DFT-LDA gives VPtTe4 in C2/m a calculated band gap of 0.00 eV.